Calculated properties

SevenNet-0+D3(BJ) (machine-learned potential) predicts that BeCdSiO4 (No. 82) has a lowest ω_opt(Γ) (< 0 if imaginary) of 118.1 1/cm.
SG4 predicts that ZnAl4As4Se (No. 160) has a lowest ω_opt(Γ) (< 0 if imaginary) of 45.81 1/cm.
GGA-PBEsol predicts that CmPt2 (No. 227) (at 12 GPa) has a lowest ω_opt(Γ) (< 0 if imaginary) of 48.66 1/cm.
GGA-PBEsol gives TiSiSe (No. 129) (using the ZrSiSe cell parameters) a lowest ω_opt(Γ) (< 0 if imaginary) of 105.3 1/cm.
SevenNet-0 (machine-learned potential) predicts that CrFe2Al (No. 216) has a lowest ω_opt(Γ) (< 0 if imaginary) of 84.72 1/cm.
SevenNet-0 (machine-learned potential) predicts that BaCa2ScO4F (No. 140) has a lowest ω_opt(Γ) (< 0 if imaginary) of 63.87 1/cm.
MACE-MPA-0 (machine-learned potential) gives CsRbAgSb (No. 11) a lowest ω_opt(Γ) (< 0 if imaginary) of 41.09 1/cm.
GGA-PBEsol predicts that ordered InP0.6As0.4 (No. 5) has a lowest ω_opt(Γ) (< 0 if imaginary) of 63.25 1/cm.
MACE-MPA-0 (machine-learned potential) gives Co5Pt4Ni (P3m1) a lowest ω_opt(Γ) (< 0 if imaginary) of 21.88 1/cm.
MACE-MPA-0 (machine-learned potential) predicts that TiTa2W5 (No. 6) has a lowest ω_opt(Γ) (< 0 if imaginary) of 129.0 1/cm.
MACE-MPA-0 (machine-learned potential) gives ScTiNO2 (No. 74) a lowest ω_opt(Γ) (< 0 if imaginary) of -294.9 1/cm.
MACE-MPA-0 (machine-learned potential) gives PtSiCSn (No. 25) a lowest ω_opt(Γ) (< 0 if imaginary) of 29.49 1/cm.
GGA-PBEsol gives Al2TaC2 (No. 15) a lowest ω_opt(Γ) (< 0 if imaginary) of 103.2 1/cm.
In the lab, BaTiO3 (Amm2) shows a refractive index of 2.395 (orthorhombic, at 589 nm, least principal value). In the lab, BaTiO3 (P4mm) shows an electronic permittivity of 5.76 (approximate, square of visible refractive index 2.4). GGA-PBEsol gives BaTiO3 (No. 38) a lowest ω_opt(Γ) (< 0 if imaginary) of -74.08 1/cm, a one-third of the trace of the high-frequency dielectric tensor of 6.055 and a long-wavelength index of refraction (isotropic average) of 2.461.
SevenNet-0 (machine-learned potential) gives SrCaNb2O6 (No. 31) a lowest ω_opt(Γ) (< 0 if imaginary) of 81.48 1/cm.
GGA-PBEsol gives Ca2BiSbO6 (C2/m) a lowest ω_opt(Γ) (< 0 if imaginary) of 30.92 1/cm, a one-third of the trace of the high-frequency dielectric tensor of 5.044 and a long-wavelength index of refraction (isotropic average) of 2.246.
SevenNet-l3i5 (machine-learned potential) gives Nb4VCo5 (P4/mmm) a lowest ω_opt(Γ) (< 0 if imaginary) of 36.79 1/cm.
SevenNet-0 (machine-learned potential) predicts that ZrFe2B4 (No. 71) has a lowest ω_opt(Γ) (< 0 if imaginary) of 139.0 1/cm.
PET-MAD-S 1.6 (machine-learned potential) predicts that Ta4Nb7 (No. 2) has a lowest ω_opt(Γ) (< 0 if imaginary) of 46.01 1/cm.
SevenNet-0 (machine-learned potential) gives TaCu5Au4 (C2/m) a lowest ω_opt(Γ) (< 0 if imaginary) of 42.03 1/cm.
PET-OMAD-S+D3(BJ) (machine-learned potential) gives C14H9I (Pnma) a lowest ω_opt(Γ) (< 0 if imaginary) of 17.99 1/cm.
EAM (force field) predicts that TiFePd2 (No. 139) has a lowest ω_opt(Γ) (< 0 if imaginary) of 136.6 1/cm.
PET-OMat-S (machine-learned potential) predicts that Ti5TaRu6 (No. 65) has a lowest ω_opt(Γ) (< 0 if imaginary) of 124.9 1/cm.
PET-OMat-S (machine-learned potential) gives RuRhCo (Pmm2) a lowest ω_opt(Γ) (< 0 if imaginary) of 90.54 1/cm.
LDA predicts that CsRhSe2 (No. 166) has a lowest ω_opt(Γ) (< 0 if imaginary) of 66.23 1/cm.
PET-OMat-S+D3(BJ) (machine-learned potential) predicts that ZrTeBrI (No. 160) has a lowest ω_opt(Γ) (< 0 if imaginary) of 64.14 1/cm.
PET-OMAD-S (machine-learned potential) gives Pb2ZnHgTe4 (No. 10) a lowest ω_opt(Γ) (< 0 if imaginary) of 13.24 1/cm.
MACE-MPA-0 (machine-learned potential) gives ordered BeS0.5Te0.5 (No. 122) a lowest ω_opt(Γ) (< 0 if imaginary) of 116.3 1/cm.
r²SCAN gives RbSrSb (No. 194) a lowest ω_opt(Γ) (< 0 if imaginary) of 64.59 1/cm.
HSE gives NiPtSi4 (No. 18) a lowest ω_opt(Γ) (< 0 if imaginary) of 69.89 1/cm.
MACE-MPA-0 (machine-learned potential) predicts that Lu2ScNbO7 (No. 63) has a lowest ω_opt(Γ) (< 0 if imaginary) of -213.9 1/cm.
GGA-PBEsol predicts that Na4IrS4 (C2/m) (remark: not the ground state) has a lowest ω_opt(Γ) (< 0 if imaginary) of 62.47 1/cm.